DFT results

We ran DFT-r2SCAN on an extra Al atom in amorphous SiO2 of ordinary density, built by bond switching (charge +1, mean over cells' lowest sites) (remark: this method missed its lab check; the glass is a bond-switching model) and found that its shortest Al–X distance (X = any atom) is 1.67 angstrom.
When an added aluminum atom in borosilicate glass with B:Si = 4:15 (charge +2 e, most stable site in each amorphous cell, cell-averaged) is calculated with DFT-r2SCAN (remark: this method missed its lab check; the glass is a bond-switching model), the shortest Al–X distance (X = any atom) is 1.77 angstrom.
We ran DFT-r2SCAN on an Al atom inserted into amorphous CaMgSi2O6 (charge +3 e, most stable site in each amorphous cell, cell-averaged) (remark: this method missed its lab check; a learned potential made the glass) and found that its shortest Al–X distance (X = any atom) is 1.77 angstrom.
We ran DFT-PBEsol on Al on Mo's site at the 1/2⟨111⟩ edge dislocation in Mo (space group Im-3m) (Burgers vector 1/2⟨111⟩, line along ⟨112⟩, glide plane (110), one defect per 7.7 Å of line) and found that its nearest-neighbor distance of Al in the bulk is 2.74 angstrom and its Löwdin charge of Al in the bulk is -0.61 e.
When an extra Al atom in amorphous TiSi2O6 (charge +3, mean over cells' lowest sites) is calculated with DFT-r2SCAN (remark: this method missed its lab check; a learned potential made the glass), the shortest Al–X distance (X = any atom) is 1.74 angstrom.
When an additional Al atom in BPSG containing three B and two P atoms for every 14 Si atoms (charge +3 e, most stable site in each amorphous cell, cell-averaged) is calculated with DFT-r2SCAN (remark: this method missed its lab check; the glass is a bond-switching model), the shortest Al–X distance (X = any atom) is 1.75 angstrom.